AlNbF8 in Amm2 by SevenNet-0 (machine-learned potential) → V/N 16 Å3/atom
Bi3SbV4O16 in P2, (100)-plane biaxial strain: -0.8% by HSE06 → calculated direct band gap 3.008 eV
AgCdInSe3 in Cc by HSE06 → V/N 29 Å3/atom
B20 CoSi in P213, +1.5% biaxial strain in the (110) plane by N12 → V/N 11 Å3/atom